First-principles data

Formula & Symmetry & Functional & Formation energy [eV/atom] \\
\hline
triclinic C$_{13}$H$_{9}$CuN$_{3}$O$_{3}$S$_{2}$ & P$\bar{1}$, No. 2 & r2SCAN+rVV10 & -0.13 \\
monoclinic Fe$_{6}$GeNi & C2/m, No. 12 & DFT-r2SCAN & -0.02 \\
V10Ga6N & P-31m & DFT-r2SCAN & -0.44 \\
rhombohedral C$_{2}$NbTi$_{3}$ & R$\bar{3}$m, No. 166 & DFT-r2SCAN & -0.67 \\
TlI3 & Pnma & r2SCAN+rVV10 & -0.38 \\
CuAuGa & I4mm & DFT-r2SCAN & -0.09 \\
tetragonal BaO$_{4}$OsRb$_{2}$ & I$\bar{4}$, No. 82 & DFT-r2SCAN & -1.77 \\
rhombohedral Cl$_{2}$HLa & R3m, No. 160 & r2SCAN+rVV10 & -2.17 \\
triclinic FeLi$_{3}$Ni$_{4}$O$_{8}$ & P$\bar{1}$, No. 2 & r2SCAN+U & -1.54 \\
AcAl3(BO3)4 & R32 & DFT-r2SCAN & -3.05 \\
orthorhombic PSbSe$_{3}$ & Pnma, No. 62 & r2SCAN+rVV10 & -0.11 \\
orthorhombic AsCsSe$_{2}$ & Pbca, No. 61 & r2SCAN+rVV10 & -0.76 \\
tetragonal B$_{2}$Fe$_{5}$Sc$_{2}$W & P4/mbm, No. 127 & DFT-r2SCAN & -0.13 \\
tetragonal Cl$_{4}$CuRb$_{2}$ & P4/mmm, No. 123 & r2SCAN+rVV10 & -1.66 \\
monoclinic C$_{11}$H$_{18}$F$_{3}$NO$_{3}$ & P2$_{1}$/m, No. 11 & r2SCAN+rVV10 & -0.51 \\
tetragonal Al$_{2}$Co$_{2}$IrMn$_{2}$Rh & P$\bar{4}$m2, No. 115 & DFT-r2SCAN & -0.57 \\
orthorhombic Bi$_{2}$CoO$_{8}$Ru & Cmmm, No. 65 & r2SCAN+U & -1.13 \\
tetragonal Fe$_{4}$Ni$_{8}$Y & I4/mmm, No. 139 & DFT-r2SCAN & -0.11 \\
orthorhombic C$_{2}$FeLu & Amm2, No. 38 & DFT-r2SCAN & -0.26 \\
trigonal Br$_{6}$LiScSr & P$\bar{3}$1c, No. 163 & r2SCAN+rVV10 & -2.03 \\
tetragonal AgIn$_{3}$La$_{2}$Zn$_{4}$ & P$\bar{4}$m2, No. 115 & DFT-r2SCAN & -0.43 \\
triclinic AsBaMn$_{2}$N$_{2}$ & P$\bar{1}$, No. 2 & DFT-r2SCAN & -0.64 \\
triclinic C$_{8}$H$_{11}$NO$_{2}$S & P$\bar{1}$, No. 2 & r2SCAN+rVV10 & -0.23 \\
orthorhombic AcCa$_{2}$CuS$_{4}$ & Cmcm, No. 63 & DFT-r2SCAN & -2.07 \\